Crystal	Symmetry	Theory	Remark	Result
Y5Te	P4/mmm, tetragonal	DFT-PBEsol	-	elastic modulus C44 35.63 GPa; Drude ħω_p (rms average over x, y and z) 2.614 eV; Drude plasma frequency for light polarized in the basal plane 2.528 eV; unscreened plasma frequency along c 2.779 eV; ρ × λ (directional average) 17.02 10⁻¹⁶ Ω m²; ρλ figure of merit for basal-plane transport 16.99 10⁻¹⁶ Ω m²
Li2InGaTe4	I-4	PET-OMat-S (machine-learned potential)	-	elastic modulus C44 16.76 GPa; Poisson's ratio (Voigt–Reuss–Hill average) 0.289; aggregate compressional wave velocity VP 3.005 km/s; vt (polycrystal) 1.636 km/s; Debye characteristic temperature from elastic data 170.3 K
Bi3SbSe2Te4	R3m, rhombohedral	PET-OMat-S+D3(BJ) (machine-learned potential)	-	elastic modulus C44 25.11 GPa; Poisson's ratio (Voigt–Reuss–Hill average) 0.288
Cd6SSeTe4	P3m1, trigonal	PET-MAD-S 1.6 (machine-learned potential)	-	elastic modulus C44 5.88 GPa; Poisson's ratio (Voigt–Reuss–Hill average) 0.393; aggregate compressional wave velocity VP 3.116 km/s; vt (polycrystal) 1.309 km/s; Debye characteristic temperature from elastic data 138.3 K
CdHg2Zn2Te5	I-4m2, tetragonal	MACE-MPA-0 (machine-learned potential)	-	elastic modulus C44 21.57 GPa; Poisson's ratio (Voigt–Reuss–Hill average) 0.322; aggregate compressional wave velocity VP 3.061 km/s; vt (polycrystal) 1.569 km/s; Debye characteristic temperature from elastic data 161.7 K
PdZn5	P-62m, hexagonal	SevenNet-0 (machine-learned potential)	doubtful: it relaxed to a cell whose proportions differ from the given one's by over 8%	elastic modulus C44 9.91 GPa; Poisson's ratio (Voigt–Reuss–Hill average) 0.432; aggregate compressional wave velocity VP 3.560 km/s; vt (polycrystal) 1.232 km/s; Debye characteristic temperature from elastic data 170.1 K
HgCd3SeTe3	R3m, rhombohedral	SevenNet-0 (machine-learned potential)	-	elastic modulus C44 8.39 GPa; Poisson's ratio (Voigt–Reuss–Hill average) 0.374; aggregate compressional wave velocity VP 2.859 km/s; vt (polycrystal) 1.281 km/s; Debye characteristic temperature from elastic data 131.4 K
Hf2CN4	P-3m1, trigonal	SevenNet-0 (machine-learned potential)	-	elastic modulus C44 12.66 GPa; Poisson's ratio (Voigt–Reuss–Hill average) 0.406; aggregate compressional wave velocity VP 4.968 km/s; vt (polycrystal) 1.974 km/s; Debye characteristic temperature from elastic data 288.7 K
CaAg2S4	I41/a, tetragonal	DFT-PBEsol	-	elastic modulus C44 16.94 GPa; Poisson's ratio (Voigt–Reuss–Hill average) 0.372; aggregate compressional wave velocity VP 4.176 km/s; vt (polycrystal) 1.887 km/s; Debye characteristic temperature from elastic data 231.4 K
LiGa2Ge	P4/mmm	PET-OMat-S (machine-learned potential)	-	elastic modulus C44 28.44 GPa; Poisson's ratio (Voigt–Reuss–Hill average) 0.348; aggregate compressional wave velocity VP 4.238 km/s; vt (polycrystal) 2.046 km/s; Debye characteristic temperature from elastic data 265.0 K
Mg2YAg	F-43m, cubic	DFT-r2SCAN	-	elastic modulus C44 38.82 GPa; Poisson's ratio (Voigt–Reuss–Hill average) 0.296; aggregate compressional wave velocity VP 4.434 km/s; vt (polycrystal) 2.388 km/s; Debye characteristic temperature from elastic data 282.5 K
HfPtGe2	P4/nmm, tetragonal	PET-OMat-S (machine-learned potential)	-	elastic modulus C44 59.71 GPa; Poisson's ratio (Voigt–Reuss–Hill average) 0.330; aggregate compressional wave velocity VP 3.938 km/s; vt (polycrystal) 1.983 km/s; Debye characteristic temperature from elastic data 255.5 K